We ran r2SCAN on CaRh2Al2(100) surface in P4/nmm, tetragonal (8.5 Å film) and found that its mean nearest-neighbor separation is 2.536 Å, its slab thickness d between the centres of the outermost atoms is 6.465 Å and its separation of the closest pair of atoms is 2.383 Å.
When BaBi2O6(11-20) surface in P-31m, trigonal (11.2 Å film) is calculated with LDA, the E_vac − E_CBM is 6.08 eV.
When Co2PdNi2 in R3m, rhombohedral is calculated with SevenNet-l3i5 (machine-learned potential), the C44 is 66.35 GPa and the polycrystalline Poisson's ratio ν (Hill average) is 0.321.
We ran r2SCAN+D3(BJ) on Cl substituting for Se (site 1 of 2) in TiPt2S2Se4 in P-3m1 (1 in 16) and found that its DOS within ~0.4 eV of EF is 0.367 states/eV per atom.